{"compound": "an N vacancy near the interface of HfO2 on GaN(0001)", "system": "6.2 Å into the GaN from interface 2, the N face, (000-1), of GaN against HfO2, total charge +2, reaction: H in the N vacancy → the vacancy + H on a nearby anion", "method": "HISS", "remark": "one path at one site in one model; an end point may not be fully relaxed; a higher saddle may be missing; not checked against measurements", "activation energy of the forward reaction [eV]": 2.50}
{"compound": "Ga-Zn-O in the amorphous phase (Ga:Zn at. ratio 5:1)", "system": "O atom (neighbours Ga at 1.81 Å (which has 4 O), Ga at 1.90 Å (4 O), Zn at 1.93 Å (3 O); 2.77 Å from the defect) at an O vacancy holding one H (charge +1; as H on metal; the missing O was bonded to 2 Ga and 1 Zn; nearest metals Ga at 1.6 Å, Zn at 2.3 Å, Ga at 2.8 Å, Ga at 2.8 Å and Ga at 3.2 Å)", "method": "DFT (r2SCAN)", "remark": "such values missed their lab check; a learned potential made the glass", "¹⁷O C_Q [MHz]": 5.28, "EFG asymmetry parameter η": 0.87}
{"compound": "cubic ruthenium monosilicide (RuSi)", "space_group": "Pm-3m, cubic", "system": "In incorporated on the Ru sublattice, chemical potentials bounded by the elemental phases or spontaneous vacancy formation, competing compounds not considered", "method": "optB86b-vdW on r2SCAN geometries", "remark": "not checked against measurements; may not be converged with the cell's size", "heat of solution of bulk indium at the Ru-rich limit [eV]": 4.59, "heat of solution of bulk indium at the Si-rich limit [eV]": 3.99}
{"compound": "InCl3 on clean monoclinic ZrO2(-111)", "system": "0.75 intact molecules per nm²", "method": "r2SCAN+rVV10", "substrate deformation energy E_def,sub [eV]": 1.06, "energy cost of distorting the adsorbate from its free geometry to its adsorbed geometry [eV]": 0.98, "interaction energy of the strained adsorbate and surface in the distortion/interaction analysis [eV]": -5.02, "nonlocal dispersion contribution to the adsorption energy [eV]": -0.49, "change in vibrational zero-point energy (ZPE) due to adsorption [eV]": 0.03, "highest adsorbate harmonic frequency [cm^-1]": 370}
{"compound": "zinc-blende GaSb", "space_group": "F-43m", "system": "As on Ga's site", "method": "DD-RSH-CAM", "remark": "an unsure finite-size correction; unreliable, as a larger cell changes the relaxation energy greatly", "Franck–Condon relaxation energy on electron trapping by the +1 charge state [eV]": 0.12}
{"compound": "A-lanthanum sesquioxide", "system": "Hf incorporated on the La sublattice complexed with an O vacancy defect, net charge +1, on the oxygen lattice site with 6 O–La bonds of 2.73 Å", "method": "DFT (r2SCAN)", "remark": "leaves out electrons in basins with no nucleus", "Bader partial charge q on one oxygen atom lying 2.1 Å from the defect center [e]": -1.39, "Bader partial charge q on one oxygen atom lying 2.2 Å from the defect center [e]": -1.36, "Bader partial charge q on one oxygen atom lying 2.5 Å from the defect center [e]": -1.43, "Bader partial charge q on one lanthanum atom lying 3.0 Å from the defect center [e]": 1.96, "mean Bader charge on 2 La atoms at 3.1 Å from the defect centre [e]": 1.96, "Bader partial charge q on one lanthanum atom lying 3.2 Å from the defect center [e]": 1.99}
{"compound": "fcc Cu Σ5(210)[001] symmetric tilt grain boundary with substitutional P", "system": "0 K tensile test normal to the GB at fixed cross section, one P solute per 0.14 nm² of GB, bicrystal model with 30 sites, 3.6 Å smallest width and 12 Å GB spacing, elongation relative to the clean bicrystal, tension positive", "method": "DFT-PBEsol", "remark": "not fully relaxed", "normal stress at 21% elongation [GPa]": 7.1}
{"compound": "Ru substituting for Al at the Σ5 (210)[001] symmetric tilt grain boundary in CsCl-type RuAl", "system": "2.51 solute atoms per nm²", "method": "PBEsol + Landauer transport", "remark": "the same calculation in r2SCAN missed its lab check on pure metals' clean boundaries; the functionals differ on the solute's moment; may not be converged; its magnetic state is unsure", "additional specific resistance due to the solute [fΩ m²]": 0.15, "area-normalized resistance [fΩ m²]": 1.85, "average electron reflection coefficient [%]": 71.2, "specific Landauer conductance (per unit area) [×10¹⁵ S/m²]": 0.3855}
{"compound": "3C-carborundum", "space_group": "F-43m, cubic", "system": "interstitial Pd atom, most stable configuration on the diffusion path", "method": "DFT-PBEsol", "remark": "not checked against measurements", "trace of the relaxation volume tensor for q = +1, EF at the VBM [Å³]": 18.4, "relaxation volume ΔV_rel of the +1 charge state, Fermi energy at the conduction band edge [Å³]": 17.8}
{"compound": "reaction Ni(CH3N(CH3)CH2C(CH3)O)(dmap)* → Ni(dmap)* + CH3N(CH3)CH2C(CH3)O* on Ni(111)", "system": "dmap: 1-dimethylamino-2-propoxide", "method": "optB88-vdW//rev-vdW-DF2", "remark": "this method puts whole depositions too far uphill", "ΔrE for separately adsorbed species [eV]": 0.16}
{"compound": "reaction Rh(MeCp)(chd)* → Rh(MeCp)* + chd* on Rh(211) precovered with 1.7 (MeCp) per nm²", "system": "1.78 nm² cell, chd: 1,3-cyclohexadiene", "method": "RPBE//rev-vdW-DF2", "remark": "the layer has a lower arrangement that the search missed; DFT didn't follow the whole path; the clean surface's value is doubtful; it binds differently on the clean surface", "ΔETS relative to the clean surface (gas-phase reference for both) [eV]": 2.73}
{"compound": "hydroxylated monoclinic HfO2(-111), with 2.3 terminal OH and 2.3 bridging OH per nm²", "system": "C atom (bonded to 3 H and O; C-O 1.43 Å; one of 3 alike) of intact adsorbed Ti(OMe)4, coverage 0.76 per nm²", "method": "PBEsol ΔSCF on r2SCAN+rVV10 geometries", "remark": "its lab check passed, but had no case like this; a bond of the surface opens", "C 1s core-level binding energy (CLBE, from the surface's pre-adsorption vacuum level, aligned to one measured peak) [eV]": 291.71}
{"compound": "gaseous Hf(NH2)2", "system": "name: diamidohafnium", "method": "binary-encounter-Bethe (BEB) theory on G0W0 levels//ωB97X-D3(BJ)", "remark": "not checked against measurements; the spin-orbit correction may lower a closed shell slightly too much", "Maxwellian-averaged ionization rate coefficient at an electron temperature of 2 eV [m³/s]": 2.3e-15, "Maxwellian-averaged ionization rate coefficient at an electron temperature of 3 eV [m³/s]": 9.7e-15, "Maxwellian-averaged ionization rate coefficient at an electron temperature of 5 eV [m³/s]": 3.6e-14, "Maxwellian-averaged ionization rate coefficient at an electron temperature of 10 eV [m³/s]": 1.2e-13}
{"compound": "β-gallium sesquioxide", "space_group": "C2/m, monoclinic", "system": "Ca incorporated on the Ga sublattice complexed with F incorporated on the O sublattice, charge +1, spin 1/2, on the O site with 3 Ga at a mean 1.91 Å and the Ga site with 6 O at a mean 2.00 Å, about C1 symmetry, nucleus: O with 2 Ga at 1.90 to 2.07 Å and 1 Ca at 2.31 Å, with the most spin", "method": "hybrid DFT (HSE06)", "smallest-magnitude principal value of the ¹⁷O hyperfine tensor [MHz]": 68.3, "intermediate-magnitude principal value of the ¹⁷O hyperfine tensor [MHz]": 71.3, "largest-magnitude principal value of the ¹⁷O hyperfine tensor [MHz]": -307, "core-polarization contribution to the ¹⁷O isotropic hyperfine coupling constant [MHz]": 107}
{"compound": "non-crystalline Al2SiO5", "system": "reaction Al-O + NH3 → Al-NH2 + H-O of one molecule with one Al-O bond, attack on Al bonded to 4 O, cleaving one typical 1.8 Å bond to O that links 3 Al, at 123° and 127° to that bond", "method": "r2SCAN on r2SCAN+rVV10 geometries", "remark": "the same calculation in r2SCAN+rVV10 missed its lab check on reaction energies; a learned potential made the glass; other bonds change too; the search is unsure in glasses with a metal; the attacked bond doesn't fully break", "reaction energy ΔE referenced to the isolated molecule and the bare glass, negative if favorable [eV]": 2.60}
{"compound": "gaseous iPrOH", "system": "name: isopropanol", "method": "binary-encounter-Bethe (BEB) theory on G0W0 levels//ωB97X-D3(BJ)", "remark": "not checked against measurements", "Maxwellian-averaged ionization rate coefficient at an electron temperature of 2 eV [m³/s]": 1.3e-16, "Maxwellian-averaged ionization rate coefficient at an electron temperature of 3 eV [m³/s]": 1.4e-15, "Maxwellian-averaged ionization rate coefficient at an electron temperature of 5 eV [m³/s]": 1.1e-14, "Maxwellian-averaged ionization rate coefficient at an electron temperature of 10 eV [m³/s]": 6.5e-14}
{"compound": "alpha-aluminum(III) oxide", "system": "Au incorporated on the Al sublattice, charge +1, spin 1/2, about C1 symmetry, nucleus: Al with 6 O at 1.82 to 2.02 Å, 2.86 Å from the atom with the most spin", "method": "r2SCAN on HSE06 geometries", "quadrupole coupling constant CQ(²⁷Al) [MHz]": -2.34, "atomic spin population (Voronoi partitioning) [electrons]": -0.003}
{"compound": "amorphous In2O3", "system": "hydroxyl's O at interstitial H (charge +1)", "method": "r2SCAN with a full core hole", "remark": "such values missed their lab check; a learned potential made the glass; some sites aren't minima in HSE06; some sites include a lasting rearrangement of the glass", "center of gravity of the O K-edge absorption from 528 to 548 eV (mean of 29 sites, 1 eV broadening, energy scale calibrated to the measured ZnO peak) [eV]": 539.17, "O K-edge XANES centroid energy (min. of 29 sites, range 528–548 eV, broadening 1 eV, calibrated to the expt. ZnO peak) [eV]": 538.42, "normalized first moment of the O K-edge XAS over 528–548 eV (1 eV broadening, energy axis aligned to the experimental ZnO peak, highest of 29 sites) [eV]": 539.83, "1σ(E_centroid) for O K-edge XAS over 29 sites [eV]": 0.27, "site-averaged O K-edge XANES centroid for O coordinated by 2 In (6 sites, range 528–548 eV, broadening 1 eV, aligned to the experimental ZnO peak) [eV]": 539.10, "site-averaged O K-edge XANES centroid for O coordinated by 3 In (22 sites, range 528–548 eV, broadening 1 eV, aligned to the experimental ZnO peak) [eV]": 539.19}
{"compound": "OH-terminated α-cristobalite SiO2(101) bearing 4.9 single Si–OH groups per square nanometer", "system": "surface O atom (bonded to H and Si, and to Ga of the adsorbate; 0.1 Å above the adsorbate-free surface's top heavy atom) beside intact adsorbed Ga(tBu)3, adsorbate coverage of 0.61 per nm²", "method": "r2SCAN on r2SCAN+rVV10 geometries", "initial-state Bader charge of O (no core hole) [e]": -1.49, "Q_Bader of O (final state, incl. core-hole charge) [e]": -1.04}
{"compound": "diffusion of the interstitial F along the coincidence interface of Al3Sc(111) with Ti-terminated TiN(111)", "system": "matched at 1:4 surface cells, rotated by 0°, TiN strained by -3.4% and -3.4%", "method": "DFT (r2SCAN)", "remark": "this method missed its lab check; an idealized interface", "activation energy for migration along [10-1] [eV]": 0.91, "activation energy for migration along [-12-1] [eV]": 0.91, "minimum migration barrier over directions, relative to the bulk value [eV]": 0.32, "migration barrier in the easiest direction minus the bulk's, plus the segregation energy [eV]": -0.41}
{"compound": "SiGe (F-43m) with Zn replacing 1.56% of the Ge atoms (3.7×10²⁰ cm⁻³)", "system": "periodically doped ordered alloy, neutral impurities, r2SCAN cell parameters from before doping", "method": "DFT (r2SCAN)", "remark": "not checked against measurements", "average linear lattice strain if the cell were allowed to relax [%]": -0.008, "dopant lattice expansion coefficient β = (Δa/a)/N [Å³]": -0.22, "calculated ΔEg from dopant-induced strain only [eV]": 0.000}
{"compound": "reaction acac* → CH3C(CH)O* + CH3CO* on Co/Si-terminated CoSi2(110)", "system": "acac: acetylacetonate", "method": "harmonic transition-state theory on optB88-vdW//rev-vdW-DF2", "remark": "the same calculation in rev-vdW-DF2 missed its lab check on barriers", "log10 of the forward rate constant in s⁻¹ at 200 °C": 7.6, "log10 of the forward rate constant in s⁻¹ at 300 °C": 8.6, "log10 of the forward rate constant in s⁻¹ at 400 °C": 9.4, "log10 of the reverse rate constant in s⁻¹ at 300 °C, per site at unit coverages": 6.8}
{"compound": "the reaction SiH(CH3)3* → Si(CH3)3* + H* on Ru(0001) precovered with 3.1 Me-amd per nm²", "system": "1.59 nm² cell, Me-amd: N,N'-dimethylacetamidinate", "method": "RPBE//rev-vdW-DF2", "remark": "the barrier may be too high, as the path starts above the reactants' lowest state; the reactant is unbound in this method, so this means little", "forward activation barrier from the adsorbed reactant [eV]": 2.89}
{"compound": "gaseous MnEt(CO)4⁺", "system": "doublet, cation of: tetracarbonyl(ethyl)manganese", "method": "r2SCAN-D4//ωB97X-D3(BJ)", "electronic energy of the quartet relative to the doublet [eV]": 1.16}
{"compound": "Cl substituting for Al at the coincidence interface of NiAl(110) with two sheets of graphene", "system": "solute density one per 1.04 nm², 9:20 coincidence cell, 30° rotation, graphene strained by 0.8% and -1.2%", "method": "r2SCAN+rVV10", "remark": "not checked against measurements; an idealized interface, with no sites tried inside the graphene", "substitutional-solute segregation energy to the NiAl fracture surface from bulk NiAl (negative for favorable segregation) [eV]": -3.82}
{"compound": "the aqueous cleavage of the Si-Br bond of Si(SiH3)3-Br (a cluster model of silicon after a halogen's etch) by F⁻", "system": "1 further explicit water, etchant at 1 mol/L, associative path", "method": "LC-ωPBE-D3(BJ)/SMD//B3LYP-D4", "remark": "this method missed its lab check; the change with temperature is unreliable; rough, as its top isn't a saddle; with so few waters the barrier may be far off", "log10 of the per-bond transition state theory rate in s⁻¹ at 80 °C in 1 M etchant": 7.5}
{"compound": "hydrogen interstitial (H_i) in amorphous In-Ga oxide with In:Ga = 2:1", "system": "Δμ = 0 relative to ½H2, EF = CBM, sample 5 with 180 atoms", "method": "hybrid DFT (HSE06)", "remark": "a learned potential made the glass; not checked against measurements", "lowest formation energy over all sites for a hydroxyl next to two trapped electrons at charge -1 [eV]": 0.45}
{"compound": "amorphous In-Zn oxide (In:Zn = 1:3)", "system": "O atom (neighbours Zn at 1.96 Å (which has 4 O), Zn at 2.02 Å (3 O), Zn at 2.09 Å (4 O), In at 2.23 Å (6 O); 2.58 Å from the defect) at interstitial H (charge -1; as H on metal; nearest metals Zn at 1.6 Å, Zn at 1.7 Å, Zn at 2.7 Å, In at 2.9 Å and Zn at 3.2 Å)", "method": "DFT (r2SCAN)", "remark": "such values missed their lab check; a learned potential made the glass; usually not the lowest form at this charge; includes a lasting rearrangement of the glass", "¹⁷O C_Q [MHz]": 2.58, "EFG asymmetry parameter η": 0.54}
{"compound": "cleavage of the Si–Ge bond by aqueous F⁻ in the SiH2(GeH3)-GeH3 cluster model of SiGe", "system": "1 M etchant, 4 more waters treated explicitly, associative channel", "method": "LC-ωPBE-D3(BJ)/SMD//B3LYP-D4", "remark": "this method missed its lab check; the change with temperature is unreliable; ωB97M-V's barriers for Ge and SiGe are far above those from measured etch rates", "log10 of the per-bond transition state theory rate in s⁻¹ at 80 °C in 1 M etchant": -2.7}
{"compound": "zinc-blende indium monophosphide", "space_group": "F-43m, cubic", "system": "Se incorporated on the P sublattice complexed with a P vacancy defect, charge +1, spin 1/2, about C1 symmetry, nucleus: P with 4 In at 2.55 to 2.56 Å, 2.56 Å from the atom with the most spin", "method": "DD-PBE0 on HSE06 geometries", "remark": "this charge is never the stable one; the isotropic part lacks core polarization", "A_iso(³¹P) [MHz]": 103, "b(³¹P) (A∥ = a + 2b) [MHz]": 15.8}
{"compound": "Al substituting for Si at the coincidence interface of Si-terminated CoSi2(111) with bcc Ta(110)", "system": "one solute atom per 1.22 nm², matched at 5:8 surface cells, rotated by 24.7°, Ta strained by 0.5% and -1.5%", "method": "DFT (r2SCAN)", "remark": "not checked against measurements; an idealized interface, with no sites tried inside the Ta", "E_seg at the most stable segregation site, relative to a substitutional site in bulk CoSi2 (negative if bound) [eV]": -0.35}
{"compound": "H/Ge(111) at 1 ML coverage (one H atop each surface Ge)", "system": "band of the Ge-H stretch of GeH bonded to three Ge (4 modes per cell) at the reacting site after the step Ge-H* + Hf(NMe2)4 → Ge-Hf(NMe2)3* + HNMe2, 1.2 nm² surface cell", "method": "r2SCAN+rVV10", "remark": "the product may have lower forms", "average length of the bonds undergoing the stretching vibration [Å]": 1.549, "bond-parallel Cartesian force constant k∥ between the two bonded atoms [eV/Å²]": 14.3}